Simulation summary

crystal, space group, system, method, remark, small-strain shear modulus [GPa]
hafnium sulfide HfS2, No. 164, "1T polytype, shear on the (0001) plane along [1-100], all other stress components relaxed", r2SCAN+rVV10, "the indices depend on the axes' setting, which may be turned 180° about c from the usual one", 10.3